DFT results

Within r2SCAN meta-GGA, an O atom (bonded to 3 In; 3.24 Å from the defect) at two interstitial H from a split H2 (charge 0; as one H on metal and a hydroxyl; the metals nearest to either H are Zn at 1.6 Å, Zn at 1.7 Å, In at 2.6 Å, Zn at 2.6 Å and In at 2.6 Å) in a-InZnO (In:Zn = 2:1) (remark: not checked against measurements; a learned potential made the glass; with the core hole its sign may differ) is found to have an initial-state O 1s binding-energy shift (relative to its element's mean in the defect-free film) of -0.05 eV and an initial-state O 1s binding-energy shift (relative to the same atom without the defect) of 0.19 eV.

CH3OH(ads) on Ru(0001) (1.9 CH3C5H4/nm² preadsorbed) (supercell area of 1.59 nm²) was studied in r2SCAN+rVV10//rev-vdW-DF2 (remark: the same calculation in rev-vdW-DF2 missed its lab check on clean surfaces; the clean surface's cell may differ in width), where its change in adsorption energy from the clean surface (positive if weaker) equals 0.20 eV.

An O atom (bonded to 1 In and 2 Ga; 3.71 Å from the defect) at interstitial H (charge -1; as a hydroxyl; nearest metals Ga at 2.5 Å, Zn at 2.7 Å, In at 2.7 Å, Ga at 3.0 Å and In at 3.0 Å) in In-Ga-Zn oxide (amorphous, 1:4:1 metal atomic ratio) was studied in r2SCAN meta-GGA (remark: such values missed their lab check; a learned potential made the glass; it may ionize in a larger cell; metals trap two of the electrons, and in HSE06 such forms are almost never as stable as charge +1; includes a lasting rearrangement of the glass), where its quadrupole coupling C_Q of ¹⁷O equals 5.26 MHz and its field-gradient asymmetry η equals 0.75.

Within ωB97M-V/SMD//B3LYP-D4, TS1 for W-O cleavage of WO2(OH)-OWO2OH (WO3 cluster model) by HF + H3O⁺ in aqueous solution (3 further explicit waters, etchant at 1 mol/L, its parts already together, a path on which the metal first binds the new group; at this point: W-F forms and H transfer) is found to have a W-O Wiberg bond order (bond to the leaving group) of 1.03.

Within r2SCAN+rVV10, a Sn atom (in C6H18N3Sn; bonded to 3 N, and to Si of the surface) of the adsorbed product of the step Si-H* + Sn(NMe2)4 → Si-Sn(NMe2)3* + HNMe2 on H-terminated Si0.5Ge0.5(100)-(2×1) (one H per dimer atom) (surface coverage 0.82 nm⁻²) (remark: one random arrangement of the alloy; the product may have lower forms) is found to have a shortest bond length Sn-N of 2.03 Å, a longest bond length Sn-N of 2.05 Å, a bond length Sn-Si (to the surface) of 2.59 Å and a height above the adsorbate-free surface's top heavy atom of 2.4 Å.

Within r2SCAN meta-GGA, As on O's site in bixbyite In2O3 [Ia-3] (net spin 0 μB at charge +5 and 1 μB at charge +4, in a metastable form at charge +5) (remark: it has rearranged away from the named sites; one charge is never the lowest (negative U); an unsure charge correction; one vibration describes it poorly; from an extrapolated curve; such values missed their lab check) is found to have a Huang Rhys factor (charge +4, from the geometry of charge +5) of 54.

Within r2SCAN meta-GGA, Si-site Mg paired with an interstitial Cu atom in α-quartz SiO2 (in the q = -1 charge state) is found to have a Bader charge of Si (one atom 4.2 Å from the defect's centre) of 3.26 e.

Within HSE06 hybrid DFT, interstitial Pt in α-Al2O3 [R-3c] (charge -1, spin 1/2, about C1 symmetry, nucleus: Al with 5 O at 1.79 to 2.07 Å, 2.31 Å from the atom with the most spin) (remark: this charge is never the stable one; the isotropic part lacks core polarization) is found to have an isotropic ²⁷Al hyperfine coupling a of 113 MHz and an axial ²⁷Al hyperfine coupling b (A∥ = a + 2b) of 5.98 MHz.

Within HSE06 on r2SCAN geometries, a Zn atom (with a share of the trapped electrons; neighbours O at 1.92 and 2.06 Å; nearest metal Zn at 2.42 Å; 1.62 Å from the defect) at an O vacancy (charge 0; the missing O was bonded to 2 Ga and 2 Zn; nearest metals Zn at 1.6 Å, Zn at 1.6 Å, Ga at 1.9 Å, Ga at 2.5 Å and Ga at 3.5 Å) in amorphous Ga-Zn oxide (Ga:Zn = 2:1) (remark: such values missed their lab check; a learned potential made the glass) is found to have a quadrupole coupling C_Q of ⁶⁷Zn of 42.6 MHz and a field-gradient asymmetry η of 0.57.

GaMe3 adsorbed on β-Si3N4(10-10) with 4.5 NH2 and 4.5 NH per nm² (molecularly adsorbed at 0.76 per nm²) was studied in ωB97M-V//r2SCAN+rVV10 (remark: not checked against measurements), where its adsorption energy (negative if bound) equals -1.23 eV.

Within HSE06 hybrid DFT, interstitial O near the interface of Al2O3 on As-terminated In0.5Ga0.5As(001) (0.2 Å into the In0.5Ga0.5As from interface 1, the upper As-terminated (001) face of In0.5Ga0.5As against Al2O3, bonded to 1 Al + 1 As at charge +2, bonded to 1 Al + 1 As at charge 0) (remark: one site in one model) is found to have a net spin moment (charge state +2) of 0.00 μB, a length of the O atom's shortest bond, to Al (charge state +2) of 1.746 Å and an intrinsic atomic orbital (IAO) charge of the O atom (charge state +2) of -0.84 e.

A surface Si atom (bonded to Cl and 2 Si, and to C of the adsorbate; 1.8 Å below the adsorbate-free surface's top heavy atom) beside reacted HCHO (inserted into a surface Si-Si bond) on Cl/Si(100)-(2×1) (1 ML, one Cl per dimer atom) (surface coverage 0.85 nm⁻²) was studied in r2SCAN+rVV10 (remark: other products may be lower), where its bond length Si-Cl equals 2.05 Å, its shortest bond length Si-Si equals 2.33 Å, its longest bond length Si-Si equals 2.37 Å and its bond length Si-C (to the adsorbate) equals 1.88 Å.

Within HSE06 hybrid DFT, an interstitial Ru atom in 4H-SiC [P63mc] (4H phase, +1 charge state, spin-1/2 state, near-Cs symmetry) is found to have a net spin on all the C atoms of 0.17 electrons, a net spin on all the Ru atoms of 0.55 electrons and a net spin on all the Si atoms of 0.28 electrons.

Within optB86b-vdW, a 4-layer stack of GaSe in AbbA CaaC BccB CbbC stacking (sites lettered from the bottom, anions in capitals) (remark: not checked against measurements; sensitive to the choice of valence shells) is found to have an interlayer binding energy (per interface) of 18.68 meV/Å².

Interstitial Li (Li_i) diffusion in Ta [Im-3m] was studied in PBEsol on r2SCAN geometries (remark: the same calculation in r2SCAN missed its lab check), where its energy of the highest saddle above the substitutional guest equals 2.51 eV.

Within r2SCAN meta-GGA, an O atom (bonded to 1 Ga and 3 Zn; 2.81 Å from the defect) at an O vacancy with one H 2.9 Å away (charge -1; as H on metal; the missing O was bonded to 4 Zn; the metals nearest to the vacant site are Zn at 1.1 Å, Zn at 1.6 Å, Zn at 2.2 Å, Zn at 3.2 Å and Zn at 3.3 Å) in In-Ga-Zn oxide (amorphous, 1:1:4 metal atomic ratio) (remark: such values missed their lab check; a learned potential made the glass; metals trap two of the electrons, and in HSE06 such forms are almost never as stable as charge +1; includes a lasting rearrangement of the glass) is found to have a quadrupole coupling C_Q of ¹⁷O of -1.88 MHz and a field-gradient asymmetry η of 0.79.